Calculated properties

Calculations on triclinic C$_{16}$H$_{16}$N$_2$Se$_4$ (P-1) with DD-RSH-CAM yield a theoretical band gap of 3.2 eV.